First-principles data

## rhombohedral As2BiCa3H3Zn3 in R3
r2SCAN+SOC results
harmonic average of the effective mass of holes over crystal directions: 0.329 m_0

## cubic PoS3Sr4 in Pm-3m
PBEsol results
harmonic average of the effective mass of holes over crystal directions: 0.355 m_0
G_Hill: 28.76 GPa
VRH-averaged elastic modulus E: 71.06 GPa
highest Γ-point phonon frequency of the simulation cell: 190.0 cm⁻¹
ΔH_mix relative to SrPo (Fm-3m) and SrS (Fm-3m): 124.8 meV per atom
Voigt-Reuss-Hill Poisson ratio ν_VRH: 0.235

## tetragonal BiCu2LaO2S2 in P4mm
PBEsol results
remark: doubtful
harmonic average of the effective mass of holes over crystal directions: 1.414 m_0

## triclinic Br2ClI3KRbZr in P1
r2SCAN results
remark: doubtful
harmonic average of the effective mass of holes over crystal directions: 1.521 m_0